Computed values

1. Ca3Pt3Al (space group Cmcm): the bands' velocities (r²SCAN, with PBEsol's spin-orbit correction) plasma energy in r2SCAN, with any correction for spin-orbit coupling 3.10 eV